DFT results

- tetragonal MgZn4Be3Te8 (P-4): DFT-r2SCAN energy above competing phases 24 meV/atom
- Sc2Zr8Ir9AuSb10 (Cm): r2SCAN+rVV10 energy above competing phases 12 meV/atom
- tetragonal AgGaGeSe4 (I-4): r2SCAN+rVV10 energy above competing phases 37 meV/atom, cohesive energy 3.41 eV/atom
- monoclinic Cs8Mg3Zn9Te16 (P2): DFT-r2SCAN energy above competing phases 0 meV/atom
- triclinic CdIn7Ga2ON9 (P1): DFT-r2SCAN energy above competing phases 62 meV/atom
- trigonal Li4Zn2P2S (P-3m1): r2SCAN+D4 energy above competing phases 31 meV/atom
- rhombohedral YAuO2 (R-3m): DFT-r2SCAN (remark: with spin-orbit coupling) energy above competing phases 76 meV/atom
- Ni3InGa2 (P6/mmm): DFT-r2SCAN energy above competing phases -1 meV/atom, states at Fermi level 0.45 per eV per atom
- orthorhombic Zr7TiNi4 (Imma): DFT-r2SCAN energy above competing phases 79 meV/atom, states at Fermi level 1.14 per eV per atom
- monoclinic PrBiHf2O7 (P21): DFT-r2SCAN (remark: with spin-orbit coupling) energy above competing phases 31 meV/atom
- triclinic Tl2PdAs4Se6S2 (P-1): r2SCAN+rVV10 energy above competing phases 28 meV/atom
- cubic LiTaIrIn (F-43m): DFT-r2SCAN energy above competing phases 35 meV/atom
- Sr7LaBi6Br2 (Fm-3m): r2SCAN+rVV10 energy above competing phases 86 meV/atom
- orthorhombic Ir2Al3 (Immm): DFT-r2SCAN energy above competing phases 51 meV/atom, states at Fermi level 0.23 per eV per atom
- CuAsTe2 (Pnma): r2SCAN+rVV10 (remark: with spin-orbit coupling) energy above competing phases 41 meV/atom
- K5Cu3O4 (P21): r2SCAN+U energy above competing phases 31 meV/atom
- tetragonal ZrNb2WO4(AsO4)4 (P4): r2SCAN+rVV10 energy above competing phases 39 meV/atom